Calculated properties

When CsIF [I4/mmm] is calculated with GGA-PBEsol, the CBM effective mass is 0.86 m_0.
When Al2Se2Te [I41md] is calculated with MS0, the CBM effective mass is 0.46 m_0.
When SnPb$_4$S$_3$Se$_2$ [Cm, monoclinic] is calculated with BEEF-vdW (remark: doubtful), the CBM effective mass is 0.22 m_0.
When Sn$_2$Ca$_6$O [Fm$\bar{3}$m, cubic] is calculated with TASK, the CBM effective mass is 0.19 m_0.
When Ca2MnRe3O16 [Cm] is calculated with r2SCAN+D3(BJ) (remark: doubtful), the CBM effective mass is 8.34 m_0.
When V$_2$Zn$_2$MgO$_8$ [C2/m, monoclinic] is calculated with HISS (remark: doubtful), the CBM effective mass is 4.50 m_0.
We ran HISS on Hf2TiSnS8 [C2/m] and found that its CBM effective mass is 0.54 m_0.
We ran LDA on RhKCs$_2$Cl$_6$ [Fm$\bar{3}$m, cubic] and found that its CBM effective mass is 0.83 m_0.
We ran HSE on NaCuZnSnS4 [I-4] and found that its CBM effective mass is 0.23 m_0.
When Na2AgBi3ZrS8 [C2/m] is calculated with r2SCAN+rVV10, the CBM effective mass is 0.25 m_0.
When ZrAu$_2$K$_2$Te$_4$ [C222, orthorhombic] is calculated with GGA-PBEsol, the CBM effective mass is 0.29 m_0.
When a sheet of Sn4GeS4Se6 [Cm] (2 layers) is calculated with LDA, the CBM effective mass is 0.33 m_0.
We ran rVV10 on RhTeBr [P2$_1$/m, monoclinic] (remark: doubtful: the gap is so narrow that the bands may be inverted) and found that its CBM effective mass is 0.35 m_0.
We ran r²SCAN on YBi3Mo4N12 [C2] and found that its CBM effective mass is 1.22 m_0.
We ran vdW-DF2 on CaSrSCl$_2$ [P2/m, monoclinic] and found that its CBM effective mass is 0.76 m_0.
We ran r²SCAN on RbCl$_3$ [P$\bar{1}$, triclinic] (remark: doubtful) and found that its CBM effective mass is 0.68 m_0.